Computed values

| crystal | symmetry | system | functional | result | measured |
|---|---|---|---|---|---|
| W2SO5 | P4mm | - | DFT-r2SCAN | lowest Γ-point phonon frequency excluding acoustic modes (imaginary reported as negative) -83.43 cm-1 | - |
| alpha-tin selenide | Pnma, no. 62 | ε_[100] = +0.8%, uniaxial | rVV10 | lowest Γ-point phonon frequency excluding acoustic modes (imaginary reported as negative) 22.12 cm-1 | - |
| MoWO6 | R3m, no. 160 | ε_[0001] = +1%, uniaxial | DFT-PBEsol | lowest Γ-point phonon frequency excluding acoustic modes (imaginary reported as negative) -33.32 cm-1 | - |
| tin dioxide (SnO2) | Pbca, no. 61 | - | SevenNet-l3i5 (machine-learned potential) | lowest Γ-point phonon frequency excluding acoustic modes (imaginary reported as negative) 85.79 cm-1 | - |
| 8H-ZnS | P63mc | - | DFT-r2SCAN | lowest Γ-point phonon frequency excluding acoustic modes (imaginary reported as negative) 34.00 cm-1; direction-averaged lattice contribution to the thermal conductivity at 300 K 26.65 W/mK; κL perpendicular to c at 300 K 28.12 W/mK; lattice thermal conductivity κL along c at 300 K 23.70 W/mK; isotopically pure lattice thermal conductivity κ_pure at 300 K, averaged over x, y and z 29.09 W/mK | ZnS (cubic, F-43m): thermal conductivity 0.27 W/(cm K) (300 K); ZnS (wurtzite, P63mc): thermal conductivity 27 W/(m K) (in the basal plane) |
| L12 Pd3Ti | - | biaxial ε∥ = +0.75%, (111) plane | SevenNet-l3i5 (machine-learned potential) | lowest Γ-point phonon frequency excluding acoustic modes (imaginary reported as negative) 21.06 cm-1 | - |
| Ir2SrO6 | P-31m, no. 162 | shear strain of +1.8% between the [11-20] and [1-100] directions | DFT-PBEsol | lowest Γ-point phonon frequency excluding acoustic modes (imaginary reported as negative) 111.2 cm-1 | - |
| CsSnH | Ama2 | - | DFT-HSE06 | lowest Γ-point phonon frequency excluding acoustic modes (imaginary reported as negative) 32.03 cm-1 | - |
| In4As2NP | Cm, no. 8 | - | BEEF-vdW | lowest Γ-point phonon frequency excluding acoustic modes (imaginary reported as negative) 34.05 cm-1 | - |
| Zr3Co | Cmcm | - | PET-OMAD-S (machine-learned potential) | lowest Γ-point phonon frequency excluding acoustic modes (imaginary reported as negative) 77.23 cm-1 | - |
| Pd5Mg | Cmmm, no. 65 | - | EAM (force field) | lowest Γ-point phonon frequency excluding acoustic modes (imaginary reported as negative) 103.2 cm-1 | - |
| Sn2Pd3S2 | R-3m, no. 166 | - | PET-OMat-S (machine-learned potential) | lowest Γ-point phonon frequency excluding acoustic modes (imaginary reported as negative) 36.15 cm-1 | - |